Simulation summary

Within r2SCAN, Ti2AuGa (space group P4/mmm, #123) is found to have an interband ε2 (3 eV) of 13 and an interband ε2 (5 eV) of 11.
CdAs2 (space group Pna21, #33) was studied in r2SCAN+rVV10, where its shear modulus equals 22.0 GPa, its Young's modulus equals 57.8 GPa, its Poisson ratio equals 0.32, its density equals 5.37 g/cm³, its hydrostatic bulk modulus equals 52.5 GPa and its universal anisotropy index equals 0.25. When CdAs2 (I4122) is measured, the density is 5.86 g/cm³ (293 K).
PdAuSb4 (space group P21/c, #14) was studied in r2SCAN, where its plasma frequency equals 4.07 eV, its rms Fermi velocity equals 5.82 ×10⁵ m/s, its resistivity times mean free path equals 18.6 ×10⁻¹⁶ Ω m², its lowest plasma frequency equals 3.92 eV, its highest plasma frequency equals 4.18 eV and its resistivity times mean free path along best axis equals 17.3 ×10⁻¹⁶ Ω m².
Gd2Ti2O7 (space group Fd-3m) was studied in r2SCAN, where its mean spins with what they induce (Gd) equals 7 μB.
Within r2SCAN+rVV10, Ag(BF4)2 (space group C2/m, #12) is found to have a largest spin moment within a sphere of 0.60 μB.
Within r2SCAN+rVV10, Y10Sb3Se7 (space group C2/m, #12) is found to have a states at the Fermi level of 0.44 per eV per atom.
Within r2SCAN, Y5Pd4Si6 (space group Immm) (remark: metallic, and in good metals electrons carry most of the heat) is found to have a bulk over shear modulus of 1.72, a longitudinal sound speed of 5.83 km/s, a transverse sound speed of 3.34 km/s, a mean sound speed of 3.71 km/s, a Debye temperature of 415 K and a minimum lattice thermal conductivity of 0.98 W/(m K).
Within HSE06, CuCoGaF6 (space group P-31c, #163) is found to have a theoretical least direct gap of 2.24 eV.